We ran LDA (VWN) on ScIrFeGa (F-43m) and found that its total magnetic moment per atom is 0.2 μB/atom.

We ran DFT (LDA) on HfMnPdRh (F-43m) and found that its total magnetic moment per atom is 1.0 μB/atom.

We ran HSE06+D3(BJ) on ZrVI6 (P-31m) (remark: not the ground state) and found that its total magnetic moment per atom is 0.4 μB/atom.

Measurements on unstrained FePt3 (disordered, Fm-3m) find a saturation moment per atom of 1 μB (disordered by plastic deformation, 24.9 at.% Fe). When L12 FePt3 (under uniaxial strain of +3% in the [110] direction, other dimensions fixed) is calculated with mBEEF (remark: not the ground state), the total magnetic moment per atom is 1.1 μB/atom.

We ran HISS on Cu2CoCrO4 (C2/m) (biaxial ε_∥ = +2.4%, (001) plane) and found that its total magnetic moment per atom is 0.0 μB/atom.

We ran HISS on Mg2V3O8 (P6_3mc) (lattice parameters set to Mg2Mo3O8 values) and found that its total magnetic moment per atom is 0.2 μB/atom.

We ran DD-r²SCANH on NiSnF6 (R-3) (-3% uniaxial strain along [0001], other dimensions held) and found that its total magnetic moment per atom is 0.2 μB/atom.

When SrFeOsO6 (P312) is calculated with PBEsol+U+SOC (remark: doubtful), the total magnetic moment per atom is 0.1 μB/atom.